DFT results

As substituting for one Cu atom in the first layer of the Cu(100) surface | RPBE on rescaled rev-vdW-DF2 geometries (remark: the same calculation in rev-vdW-DF2 missed its lab check on pure metals) | ΔE_sub (As from AsH3(g) − 3/2 H2(g), Cu to Cu(s)): -1.03 eV | solute segregation energy (zero at the corresponding site 5.4 Å deep, negative where this site is more stable): -0.87 eV
substitutional Ga impurity at a lattice site 1.4 Å beneath the (100) surface of Mo | rev-vdW-DF2 (remark: this method missed its lab check on pure metals) | ΔE_sub (Ga from GaH3(g) − 3/2 H2(g), Mo to Mo(s)): -1.12 eV
one substitutional tantalum atom on the molybdenum sublattice 4.6 Å beneath the Mo/Si-terminated (110) facet of tetragonal-phase MoSi2 | rev-vdW-DF2 (remark: this method missed its lab check on pure metals) | substitution energy of Ta for Mo relative to bulk Ta and bulk Mo: 0.42 eV
hafnium substituted for one ruthenium atom 0.2 Å beneath the CsCl-type RuSi(110) surface terminated by both ruthenium and silicon | rev-vdW-DF2 (remark: this method missed its lab check on pure metals) | substitution energy of Hf for Ru relative to bulk Hf and bulk Ru: -0.22 eV | solute segregation energy (zero at the corresponding site 4.2 Å deep, negative where this site is more stable): -1.79 eV
substitutional W impurity at a lattice site 1.2 Å beneath the (110) surface of Rh | rev-vdW-DF2 (remark: this method missed its lab check on pure metals) | substitution energy of W for Rh relative to bulk W and bulk Rh: -1.29 eV | solute segregation energy (zero at the corresponding site 5.2 Å deep, negative where this site is more stable): -0.19 eV
Ti_Si in NiSi(010) (Ni/Si-terminated, site depth 5.0 Å), axes chosen so that b < a < c | RPBE on rescaled rev-vdW-DF2 geometries (remark: the same calculation in rev-vdW-DF2 missed its lab check on pure metals) | substitution energy of Ti for Si relative to bulk Ti and bulk Si: 0.73 eV
Pt in place of one Ti atom 1.0 Å below the Si-terminated C54-TiSi2(111) surface, axes a < b < c | RPBE on rescaled rev-vdW-DF2 geometries (remark: the same calculation in rev-vdW-DF2 missed its lab check on pure metals; the clean surface is partly reconstructed) | substitution energy of Pt for Ti relative to bulk Pt and bulk Ti: 0.14 eV | solute segregation energy (zero at the corresponding site 4.7 Å deep, negative where this site is more stable): -1.20 eV
Ga substituting for one Si atom at a depth of 4.5 Å in Si-terminated CoSi2(111) | rev-vdW-DF2 (remark: this method missed its lab check on pure metals; the thin clean slab is slightly more stable with its upper planes slid) | ΔE_sub (Ga from GaH3(g) − 3/2 H2(g), Si to Si(s)): -0.86 eV | solute segregation energy (zero at the corresponding site 6.1 Å deep, negative where this site is more stable): 0.00 eV